First-principles data

Compound  Symmetry  Method  Reflectance at 450 nm [%]  Reflectance at 550 nm [%]  Reflectance at 633 nm [%]  Reflectance at 650 nm [%]
orthorhombic HfTa2Mo  Immm, No. 71  r²SCAN  48  50  53  54
monoclinic AgIrBr6  C2/m, No. 12  r2SCAN+rVV10  14  12  10  11